Computed values

crystal	case	theory	remark	unit-cell parameter [Å]	ZrS₂ layer strain (biaxial) [%]	HfS₂ layer strain (biaxial) [%]	change in the electrostatic potential step (top vacuum minus bottom vacuum) [mV]	magnitude of ΔP_2D/2 on switching (out-of-plane dipole per unit area) [pC/m]	interlayer binding energy (in AbC AcB stacking) [meV/Å²]
an antiparallel bilayer of HfS2 on ZrS2 sliding from AbC AcB to AbC BaC stacking	sites lettered from the bottom, anions in capitals, strained to a common lattice	r2SCAN+rVV10	not checked against measurements	3.651	-0.70	0.66	-64.4	0.285	16.22